Computed values

When BiSeI (Pnma) is measured, the ionisation energy is 6.3 eV (approximate, BiOI contamination on sample surface). DFT-LDA gives a free-standing 2D crystal of bismuth selenoiodide in P21/m (1-layer-thick film) an ionization energy of 6.25 eV. DFT-LDA predicts that In2GaSb3(010) in Imm2 (t_film = 20.3 Å) has an ionization energy of 4.50 eV. hybrid DFT (HSE06) predicts that InAl2P2As(010) in Cm (t_film = 4.0 Å) has an ionization energy of 6.21 eV. hybrid DFT (HSE06) gives MgHg2Se3(100) in Imm2 (t_film = 8.6 Å) an ionization energy of 6.19 eV. HLE17 gives SrMgZn2F8(100) in Cmmm (t_film = 10.1 Å) an ionization energy of 10.32 eV. BLYP predicts that Rb2CaSn2Se4(010) in C2/m (t_film = 8.3 Å) has an ionization energy of 3.71 eV. DFT (r2SCAN) predicts that NaMoF6(001) in Fm-3m (t_film = 4.2 Å) has an ionization energy of 6.02 eV. DFT (r2SCAN) predicts that SrSbAsO6(11-20) in P312 (t_film = 5.1 Å) has an ionization energy of 6.62 eV. hybrid DFT (HSE06) predicts that Ti5Se4(001) in I4/m (t_film = 3.4 Å) has an ionization energy of 3.65 eV. DFT (PBEsol) gives the (001) surface of SbP5 in P21/m (5.4 Å film) an ionization energy of 4.75 eV. r2SCAN+rVV10 gives Sc2Zr2O7(110) in C2/m (t_film = 5.3 Å) an ionization energy of 6.91 eV. MS-PBEl gives Ag3Te(311) in Pm-3m (t_film = 7.7 Å) an ionization energy of 5.09 eV. HISS gives Sr2Ag2PBi(11-20) in P3m1 (t_film = 9.3 Å) an ionization energy of 4.20 eV. HISS predicts that a slab cut parallel to the (110) plane of CdZnS2 (~10 Å thick ({21-30} of the parent hexagonal lattice)) has an ionization energy of 6.92 eV. DFT (r2SCAN) predicts that Cd3ZnSe3Te(010) in Cm (t_film = 6.4 Å) has an ionization energy of 5.94 eV. DFT (PBEsol) predicts that the (10-10) surface of Cd6S2Se3Te in P31m (6.4 Å film) has an ionization energy of 5.78 eV. DFT-LDA gives the (100) surface of Cs2MoOCl5 in I4mm (10.7 Å film) an ionization energy of 5.10 eV. DFT (r2SCAN) gives silver antimony sulfide(010) in Pnma (t_film = 9.6 Å) an ionization energy of 5.68 eV. vdW-DF-C09 gives RbLiSe(100) in P4/nmm (t_film = 11.4 Å) an ionization energy of 3.80 eV. HISS gives S substituting for O in a sheet of NiO2 (1 in 24) (remark: doubtful) an ionization energy of 9.69 eV. hybrid DFT (HSE06) predicts that strontium tellurate(001) in C2/c (t_film = 8.2 Å) has an ionization energy of 6.82 eV. HSEsol predicts that dicalcium plumbide(100) in Pnma (t_film = 18.4 Å) has an ionization energy of 2.70 eV. DFT (PBEsol) gives Cs2N3Br(100) in P4/mbm (t_film = 12.5 Å) an ionization energy of 5.13 eV. hybrid DFT (HSE06) predicts that K2AgAuTe2(11-20) in P-6m2 (t_film = 9.4 Å) has an ionization energy of 5.05 eV.